{"compound": "reaction MoBr4(g) + 2 chd(g) → Mo(s) + 2 C6H6(g) + 4 HBr(g)", "system": "chd: 1,3-cyclohexadiene", "method": "optB88-vdW//rev-vdW-DF2", "remark": "this method missed its lab check, putting depositions too far uphill", "electronic reaction energy [eV]": 0.72, "reaction free energy with each gas at 1 bar (200 °C) [eV]": -1.40, "reaction free energy with each gas at 1 bar (300 °C) [eV]": -1.76, "reaction free energy with each gas at 1 bar (400 °C) [eV]": -2.11}